r²SCAN predicts that the complex formed by In replacing Ga and a Ga interstitial in beta-gallium sesquioxide (#12) (charge state +3, at two Ga sites coordinated by 4 O at 1.84–1.87 Å and 6 O at 1.94–2.07 Å, respectively) (remark: such values missed their lab check) has an initial-state contribution to the O 1s XPS binding-energy shift from the pristine crystal, averaged over 2 atoms 4.9 Å from the defect centre of 0.72 eV.
optB86b-vdW predicts that 1L-SnS2 on polar 1L-In2Te3 (α-In2Se3 type) (cells: 2×2 on √3×√3, twist: 30°, polar layer: strained to match, dipole toward SnS2, fourfold side at the interface) (remark: not checked against measurements; rough, as the gap is nearly or fully closed) has a step in the planar-averaged electrostatic potential, upper vacuum minus lower of 0.022 V.
transition-state theory on PBEsol predicts that a Re adatom on Pd(111) (remark: the same calculation in r2SCAN+rVV10 missed its lab check on barriers; functionals disagree on its spin) has a per-path rate constant for hopping in the lowest-barrier direction at 25 °C of 1.6e+11 s⁻¹.
r²SCAN predicts that P at an interstitial site in CoAl (cobalt monoaluminide) (#221) (additional low-lying site, P located 1.03 Å from the nearest unrelaxed Co position and adjacent to 3 Co and 2 Al, host Co relaxed away from the lattice sites) (remark: not checked against measurements; run without spin, though r2SCAN would give the crystal moments; the small cell strains the interstitial, raising its energy) has a relative energy E_rel with respect to the site most favoured by r2SCAN (P with 4 Co and 4 Al neighbours, no zero-point correction) of 0.11 eV.
HSE06 predicts that C on O's site next to Sc on Hf's site in HfO2 (Pca21) (charge 0, spin 1/2, on the O site with 3 Hf at a mean 2.10 Å, about C1 symmetry, nucleus: O with 2 Hf at 2.00 to 2.05 Å and 1 Sc at 2.31 Å, 2.86 Å from the atom with the most spin) (remark: this charge is never the stable one; the electron may be partly the host's own) has an integrated p spin density inside the atomic PAW sphere of 0.018 electrons.
HSE06 (partly with r2SCAN force constants) + T-matrix predicts that Mg on Ga's site in wurtzite GaN (P63mc) (charge -1) (remark: not checked against measurements; the defect's scattering is probably a little low; a charged defect's resonance can depend on the cell's size) has a lowest resonance frequency in phonon scattering from the phase shifts, including broad resonances of 7.6 THz.
r²SCAN predicts that an O atom (bonded to 1 In, 1 Ga and 1 Zn; 3.87 Å from the defect) at interstitial H (charge -1; as a hydroxyl; nearest metals Zn at 2.5 Å, Zn at 2.6 Å, In at 2.8 Å, Ga at 2.9 Å and Zn at 3.1 Å) in amorphous InGaZnO4 of low density (5.24 g/cm³) (remark: not checked against measurements; a learned potential made the glass; the structure isn't a minimum in HSE06; metals trap two of the electrons, and in HSE06 such forms are almost never as stable as charge +1; without the cell's charged background, about 0.2 eV higher per unit of positive charge; with the core hole its sign may differ) has an O 1s binding energy shift in the initial-state approximation, relative to the O mean in the pristine film of -0.25 eV and a defect-induced initial-state shift in the O 1s binding energy of the same atom of 0.31 eV.
transition-state theory on RPBE with r2SCAN+rVV10's prefactor gives a Hf adatom on Au(111) (remark: the same calculation in r2SCAN+rVV10 missed its lab check on barriers; the adatom is metastable, as it's lower once it enters or rearranges the surface; the prefactor is assumed, and may be tenfold off; only a scale, as the barrier is under 3 kT) an exchange frequency per pathway with a surface atom at 25 °C of 3.1e+11 s⁻¹, an exchange frequency per pathway with a surface atom at 100 °C of 4.9e+11 s⁻¹, an exchange frequency per pathway with a surface atom at 250 °C of 8e+11 s⁻¹ and an exchange frequency per pathway with a surface atom at 400 °C of 1.1e+12 s⁻¹.